DFT results

Compound, System, Functional, Remark, Result
GaAs, "O incorporated on the As sublattice adjacent to a Ga-site vacancy, charge 0, spin 1, about Cs symmetry, nucleus: As with 3 Ga at 2.44 to 2.47 Å, 3.61 Å from the atom with the most spin", hybrid DFT (HSE06), -, ⁷⁵As nuclear quadrupole coupling constant 77.5 MHz; EFG asymmetry (Vxx − Vyy)/Vzz 0.28; Voronoi atomic spin population ρ 0.373 electrons; s-projected spin magnetization within the atom's PAW sphere 0.026 electrons; site-projected net spin of p character (PAW sphere) 0.185 electrons
α-quartz SiO2, "As incorporated on the Si sublattice adjacent to B incorporated on the Si sublattice, charge -1, spin 1/2, about C1 symmetry, nucleus: As with 4 O at 1.75 to 1.89 Å, part of the defect and with the most spin", DD-PBE0 on HSE06 geometries, this charge is never the stable one, ⁷⁵As nuclear quadrupole coupling constant 90.1 MHz; Voronoi atomic spin population ρ 0.381 electrons